Calculated properties

Formula; Symmetry; System; Theory; Remark; Result
fluorinated rutile SnO2(110), with 9.3 F per nm²; -; reaction Sn* + F* + C2H6(g) → Sn(C2H5)* + HF(g) at a top Sn atom (originally bonded to 5 O and 1 F), 1.29 nm² cell; RPBE//r2SCAN+rVV10; "not checked against measurements; a state may be metastable; sensitive to the slab's thickness"; reaction energy of the ligand's uptake 0.68 eV
amorphous In-Ga-Zn oxide (In:Ga:Zn = 4:2:3); -; "O atom (bonded to 2 In and 2 Ga; 3.08 Å from the defect) at an O vacancy with one H 2.7 Å away (charge -1; as H on metal; the missing O was bonded to 1 In, 1 Ga and 1 Zn; the metals nearest to the vacant site are Zn at 1.8 Å, In at 1.8 Å, In at 2.8 Å, In at 2.9 Å and Ga at 3.1 Å)"; HSE06 on r2SCAN geometries; "such values missed their lab check; a learned potential made the glass; metals trap two of the electrons, and in HSE06 such forms are almost never as stable as charge +1; the sign means little, as η is near 1"; quadrupole coupling C_Q of ¹⁷O 2.00 MHz
near-interface Si dangling bond backed by three Si, HfO2 on Si(001); -; 0.6 Å into the Si from interface 1, the upper (001) face of Si against HfO2, total charge -1, reaction: Si-H + H in a bond of the channel → bare Si + H2; r2SCAN + transition-state theory with a kT/h prefactor; "one path at one site in one model; the products have a lower arrangement; the same calculation in HSE06 missed its lab check"; "log10 of the zero-point-corrected reverse rate per second (at 125 °C) 5.5; log10 of the zero-point-corrected reverse rate per second (at 400 °C) 8.8"
Cu substituting for Al at the Σ5 (210)[001] symmetric tilt grain boundary in CsCl-type NiAl; -; 1.36 solute atoms per nm²; PBEsol; not checked against measurements; segregation energy from the same sort of site in bulk NiAl (negative if bound) (most stable site) -0.08 eV
Nb diffusion along the (11-21)[1-100] symmetric tilt grain boundary in hcp Ru; -; -; r2SCAN; this method missed its lab check; "migration barrier of the pair of substitutional Nb and a vacancy on Ru sites (along [1-100]) 1.61 eV; migration barrier of the pair of substitutional Nb and a vacancy on Ru sites (along [11-2-6]) 1.61 eV"
wurtzite GaN; P63mc; Be on Ga's site next to Ca on Ga's site, net spin 1 μB at charge +1 and 0 μB at charge 0; HISS + one-dimensional multiphonon theory with HSE06 coupling; "the carrier changes its orbital on the way; other routes probably dominate; such values missed their lab check badly, and real capture can be far faster"; direct multiphonon capture cross-section at 300 K (electron capture at charge +1) 6.1e-23 cm²
clean As-terminated Si(001)-(2×1); -; neutral In atom on Si's site, 2.36 nm² cell; HSE06-D3(BJ)//r2SCAN+rVV10; "r2SCAN+rVV10 missed its lab check; includes a rearrangement of the surface"; segregation energy from the ninth atomic layer to the third atomic layer (under a dimer row) (negative if favourable) 0.28 eV
polar orthorhombic (Pca21) ZrO2 with Ti on 12.5% of the cation sites; -; clamped to the polar phase's (001) plane at +2% biaxial strain, in its own lowest orientation, one quasi-random Zr28Ti4O64 cell; LDA; not checked against measurements; "shortest edge of the pseudocubic cell 4.921 Å; middle edge of the pseudocubic cell 5.071 Å; longest edge of the pseudocubic cell 5.289 Å"
Langmuir–Hinshelwood step N2H4* + F* → NH2NH* + HF* on the (211) surface of Ir precovered with 12.8 F per nm²; -; 1.09 nm² cell; r2SCAN+rVV10//rev-vdW-DF2; "not checked against measurements; the layer rearranges into a higher form than its reference, and a lower one may exist; an adsorbed state may be short-lived"; reaction energy (each species adsorbed separately) 0.14 eV
a-In-Ga-O (cation ratio In:Ga = 1:1); -; In atom (bonded to 5 O at 2.11 to 2.21 Å), defect-free, quenched sample 8; r2SCAN with semicore states; "such values missed their lab check, which had only other elements; a learned potential made the glass"; quadrupole coupling C_Q of ¹¹⁵In 139 MHz
c-boron nitride; -; N_B, charge +1, spin 1/2, about C3v symmetry, nucleus: B with 4 N at 1.54 to 1.57 Å, 4.22 Å from the atom with the most spin, mean of 3 alike; HSE06; in a test radical the isotropic part was over 25% off the all-electron value; "principal ¹¹B hyperfine value (smallest in size) 4.44 MHz; principal ¹¹B hyperfine value (middle in size) 4.86 MHz; principal ¹¹B hyperfine value (largest in size) 7.36 MHz; core-polarization part of the isotropic ¹¹B hyperfine coupling -0.36 MHz"
TiBr4 on NH-covered TiN(111) (θ = 1 ML NH, next-layer N sites); -; coverage 1.08 per nm², intact; r2SCAN+rVV10; an idealized termination; "net Bader charge on the adsorbate -0.59 e; work function change on adsorption 2.50 eV; magnitude of the adsorbate's Hirshfeld spin moment 0.71 μB"
interstitial Ti in amorphous Si4O5N2; -; charge +1, mean over cells; DD-PBE0 on r2SCAN geometries; "not checked against measurements; a learned potential made the glass; an electronic state is unsure; a saddle is unconfirmed"; barrier to migrate 10 Å from its lowest site 2.47 eV
OH-terminated amorphous InGaZnO4 (6.9 OH nm⁻²); -; "N atom (in C10H31N5Ta; bonded to 2 C and Ta, and to Ga of the surface) of reacted Ta(NMe2)5 (turned into C10H31N5Ta (with H from the slab, on Ga and O)), coverage 0.86 per nm²"; r2SCAN ΔSCF on r2SCAN+rVV10 geometries; "not checked against measurements; one small patch, and a learned potential made the glass; the surface is metastable, as it has a lower form; other products may be lower"; "core-level N 1s binding-energy shift (relative to N bonded to 2 C and Ta in gaseous Ta(NMe2)5, a mean over 5 such atoms) 0.53 eV; initial-state part of the N 1s shift (relative to N bonded to 2 C and Ta in gaseous Ta(NMe2)5, a mean over 5 such atoms) 1.38 eV; final-state (screening) part of the N 1s shift (relative to N bonded to 2 C and Ta in gaseous Ta(NMe2)5, a mean over 5 such atoms) -0.85 eV"
diffusion of the pair of substitutional Cu and a vacancy on Ta sites along the (11-22) twin boundary in WC-type TaN; -; -; RPBE; not checked against measurements; migration barrier (along [11-2-3]) 2.62 eV
NbCl5 precursor or reactant on an unpassivated monoclinic HfO2(-111) surface; -; coverage 0.76 per nm², intact; ωB97M-V//r2SCAN+rVV10; "not checked against measurements; at best metastable, as a reacted form is lower in r2SCAN+rVV10"; adsorption energy (negative if bound) -3.67 eV
wurtzite aluminum nitride; P6_3mc; Zn_Al–V_Al pair, net spin 2 μB at charge 0 and 3 μB at charge -1; HSE06; "the spin is unsure; may be a broken-symmetry spin state; such barriers missed their lab check, and real ones can be far lower"; "classical capture barrier from the configuration-coordinate curves (hole capture at charge -1) 0.43 eV; Marcus capture barrier (hole capture at charge -1) 0.53 eV"
intermediate of the AlCl2(H2O)-NHAl(OH)2(H2O) + F⁻ reaction (Al–N cleavage, aqueous, AlN cluster model); -; "3 further explicit waters, etchant at 1 mol/L, a path on which the metal first binds the new group; at this point: with the bond whole and a new group other than water on the metal"; B3LYP-D4/C-PCM; -; "Al-N distance (bond to the leaving group) 1.998 Å; Al-F distance (new bond) 1.753 Å; angle between the new bond and the bond to the leaving group 177 degrees"
TiN(001)/amorphous HfO2/TiN(001); -; "added O atom (bonded to 2 Hf at 1.95 to 2.03 Å and 1 Ti at 2.01 Å; 1.9 Å into the amorphous HfO2 from the electrode's outer plane) at interstitial O (1.9 Å into the amorphous HfO2 from the electrode's outer plane) in a stack"; PBEsol ΔSCF on r2SCAN geometries; "atoms' shifts narrowly missed their lab check; one small model of the interface; the stack has a lower, rebuilt form; includes a wider rearrangement of the stack; atoms move off their sites; the shift's zero is unsure by a few tenths of an eV"; "core-level O 1s binding-energy shift (relative to the mean line 3 to 5.5 Å from the metal in the amorphous HfO2 without the defect) -0.48 eV; initial-state part of the O 1s shift (relative to the mean line 3 to 5.5 Å from the metal in the amorphous HfO2 without the defect) -0.31 eV; final-state (screening) part of the O 1s shift (relative to the mean line 3 to 5.5 Å from the metal in the amorphous HfO2 without the defect) -0.17 eV"
α-cristobalite SiO2(101) with 4.9 Q³ silanols/nm²; -; "S atom (in Cl3HSW; bonded to H and W) of the adsorbed product of the step O-WCl4* + H2S → O-WCl3(SH)* + HCl (earlier: WCl5 binds at O-H and loses Cl as HCl), coverage 0.61 per nm²"; PBEsol ΔSCF on r2SCAN+rVV10 geometries; "its lab check passed, but had no case like this; the product may have lower forms"; core-level S 2p3/2 binding energy (from the vacuum level of the adsorbate-free surface, calibrated to one measured line) 169.07 eV
gas-phase dissociative electron attachment e⁻ + LaH(OEt)2 → La(OEt)2⁻ + H; -; -; r2SCAN-D4//ωB97X-D3(BJ); not checked against measurements; thermochemical threshold energy at 0 K 2.22 eV
β-phase Ga2O3 (C2/m) at a doping level of 3.2×10²¹ cm⁻³ (Ta substituting for 8.33% of the Ga atoms); -; periodic array of neutral dopants, site beside 6 O, at the undoped r2SCAN lattice, a competing form, moved to the site beside 4 O, site symmetry m; r2SCAN; not checked against measurements; "energy relative to the preferred form with site symmetry m 0.85 eV; mean nearest-neighbor distance of Ta 1.963 Å; shortest nearest-neighbor distance of Ta 1.854 Å; longest nearest-neighbor distance of Ta 2.056 Å; displacement of Ta from the lattice site 0.37 Å"
HZO; Pc; W_Hf–V_Zr pair, polar orthorhombic phase, Hf and Zr in alternate (001) planes, charge -3, spin 1/2, about C1 symmetry, nucleus: O with 1 W at 2.06 Å, 1 Hf at 2.07 Å and 1 Zr at 2.16 Å, 2.06 Å from the atom with the most spin; r2SCAN on HSE06 geometries; in a test radical the isotropic part was over 25% off the all-electron value; "isotropic ¹⁷O hyperfine coupling a -7.19 MHz; axial ¹⁷O hyperfine coupling b (A∥ = a + 2b) -5.01 MHz"
interstitial In near the a-HfO2/a-In3GaZn2O8 interface; -; 5.3 Å into the amorphous HfO2 from interface 1, bonded to 6 O at charge +3, bonded to 1 Hf + 4 O at charge +1; HISS; "one site in one model; shallow levels aren't counted; includes a wider rearrangement of the stack; the defect moves or rebonds away from this site; its depth differs with its charge"; "stable charge with the Fermi level at the VBM of amorphous In3GaZn2O8 3 e; stable charge with the Fermi level at the CBM of amorphous In3GaZn2O8 1 e"
gaseous MoCl4Br; -; name: bromotetrachloromolybdenum; binary-encounter-Bethe (BEB) theory on G0W0 levels//ωB97X-D3(BJ); not checked against measurements; "electron-impact ionization rate coefficient (Maxwellian electrons, kT = 2 eV) 5.3e-16 m³/s; electron-impact ionization rate coefficient (Maxwellian electrons, kT = 3 eV) 4.8e-15 m³/s; electron-impact ionization rate coefficient (Maxwellian electrons, kT = 5 eV) 3.3e-14 m³/s; electron-impact ionization rate coefficient (Maxwellian electrons, kT = 10 eV) 1.7e-13 m³/s"
monoclinic zirconia; -; Ti_Zr–V_O pair, charge -1, spin 1/2, on the O site with 3 Zr at a mean 2.09 Å, about C1 symmetry, nucleus: Zr with 6 O at 2.04 to 2.29 Å, 3.85 Å from the atom with the most spin; PBEsol on HSE06 geometries; "hardly checked against measurements for such a metal; the isotropic part lacks core polarization"; axial ⁹¹Zr hyperfine coupling b (A∥ = a + 2b) 2.21 MHz
single Cu adatom on Ag(111) with both in-plane lattice constants reduced by 1.5%; -; -; PBEsol; the same calculation in r2SCAN+rVV10 missed its lab check on metal adatoms; adsorption energy from the free atom (negative if bound) -2.713 eV
gaseous SnMe3(OH); -; name: hydroxotrimethyltin; G0W0@ωB97X-D3(BJ)//ωB97X-D3(BJ); -; binding energy of occupied level 1 (counted from the highest, with levels of like energy grouped) 10.0 eV
H2O2(ads) → OOH(ads) + H(ads) on Mo(110) at a PF3 precoverage of 3.6 nm⁻²; -; 1.12 nm² cell; r2SCAN+rVV10//rev-vdW-DF2; "the same calculation in rev-vdW-DF2 missed its lab check on clean surfaces' barriers; only an estimate, as no saddle converged; a reactant or product has no intact minimum; the clean surface's value is doubtful"; energy of the transition state less that on the clean surface, both relative to the gas -0.15 eV
HfO2/SiO2 on strained Si0.75Ge0.25(001) with the in-plane lattice constant of Si; -; "Si atom (bonded to 1 H at 1.49 Å, 2 O at 1.63 Å and 1 Ge at 2.46 Å; bonded to the added H; 0.5 Å into the amorphous SiO2 from the Si0.75Ge0.25/SiO2 interface at the channel's upper face) at interstitial H (charge 0; spin moment 1 μB; 1.4 Å into the amorphous SiO2 from the Si0.75Ge0.25/SiO2 interface at the channel's upper face) in a stack"; PBEsol ΔSCF on HSE06 geometries; "atoms' shifts narrowly missed their lab check; one small model of the interface; the alloy is an ordered stand-in; the frozen core made Si's shifts 12% too large in test molecules"; "initial-state part of the Si 2p shift (relative to the same atom without the defect) -0.13 eV; final-state (screening) part of the Si 2p shift (relative to the same atom without the defect) 0.18 eV"
hydrogen-terminated germanium (111) with one Ge-H bond per top-layer atom; -; etch step (*Ge)3Ge(NH2) + H2O(g) → (*Ge)2Ge(NH2)(OH) + *GeH (H2O breaking the Ge-Ge back bond), 1.25 nm² cell; r2SCAN+rVV10; -; "length of the new Ge-O bond in the product 1.81 Å; length of the new Ge-H bond in the product 1.54 Å"
a-Ga-Zn-O (cation ratio Ga:Zn = 1:2); -; O atom (neighbours Zn at 1.94 Å (which has 4 O), Zn at 1.99 Å (4 O), Zn at 2.00 Å (4 O), Zn at 2.00 Å (4 O)), defect-free, quenched sample 2, 1 eV broadening, energy scale calibrated to ZnO's measured peak; r2SCAN with a full core hole; "such values missed their lab check; a learned potential made the glass"; "onset of the O K-edge absorption (where the cross-section reaches 0.25 Mb) 532.44 eV; centroid of the O K-edge absorption (over 528 to 548 eV) 538.48 eV; peak energy of the O K-edge absorption (1st of 2 peaks) 535.1 eV; peak energy of the O K-edge absorption (2nd of 2 peaks) 544.7 eV"